Calculated properties

Compound  Space group  Case  Method  Average hole effective mass (G0W0) [m₀]
lithium scandate (LiScO2)  I4_1/amd  -  G0W0@r2SCAN, with spin-orbit coupling where it matters, averaged at 300 K, over all directions  1.68
Ga2ZnGeN4  Pmn2_1  start: r²SCAN, carriers: holes  G0W0@r2SCAN, with spin-orbit coupling where it matters, averaged at 300 K, over all directions  1.49
Ga2GeSe  I-42d  -  G0W0@r2SCAN, with spin-orbit coupling where it matters, averaged at 300 K, over all directions  0.604
InZnAgSe3  C222_1  start: r²SCAN, carriers: holes  G0W0@r2SCAN, with spin-orbit coupling where it matters, averaged at 300 K, over all directions  0.595